First-principles data

crystal; case; theory; remark; electron capture cross section by direct multiphonon emission at 300 K for the defect in charge state +1 [cm²]
gallium mononitride; Ru in an interstitial position, spin magnetic moments of 1 and 0 μB in charge states +1 and 0, respectively, metastable in charge state +1; HISS + one-dimensional multiphonon theory with HSE06 coupling; "one charge is never the lowest (negative U); the spin is unsure; other routes probably dominate; such values missed their lab check badly, and real capture can be far faster"; 1.4e-16